DFT results

1. Rb3AgGe4 in Pmmn: r2SCAN meta-GGA electrons per atom (filled shells, Rb 4p) 6.0, band centre from the valence band top (filled shells, Rb 4p) -12.14 eV, electrons per atom (filled shells, Ag 4d) 9.8, band centre from the valence band top (filled shells, Ag 4d) -4.33 eV, electrons per atom (filled shells, Ge 4s) 1.6, band centre from the valence band top (filled shells, Ge 4s) -7.11 eV
2. NiPt2Zn4 in R-3m: r2SCAN meta-GGA electrons per atom (filled shells, Ni 3d) 9.1, band centre from the Fermi level (filled shells, Ni 3d) -1.37 eV, electrons per atom (filled shells, Pt 5d) 9.4, band centre from the Fermi level (filled shells, Pt 5d) -3.53 eV, electrons per atom (filled shells, Zn 3d) 10, band centre from the Fermi level (filled shells, Zn 3d) -7.25 eV
3. AuSc6O12 in R-3: r2SCAN meta-GGA electrons per atom (filled shells, Au 5d) 8.1, band centre from the Fermi level (filled shells, Au 5d) -5.21 eV, electrons per atom (filled shells, Sc 3d) 1.2, band centre from the Fermi level (filled shells, Sc 3d) -2.41 eV, electrons per atom (filled shells, O 2p) 4.9, band centre from the Fermi level (filled shells, O 2p) -2.00 eV
4. UHSeI in R3m: r2SCAN+rVV10 electrons per atom (filled shells, U 6d) 2.6, electrons per atom (filled shells, U 5f) 2.9, band centre from the valence band top (filled shells, U 5f) -0.76 eV, electrons per atom (filled shells, H 1s) 1.0, band centre from the valence band top (filled shells, H 1s) -3.96 eV, electrons per atom (filled shells, Se 4p) 4.3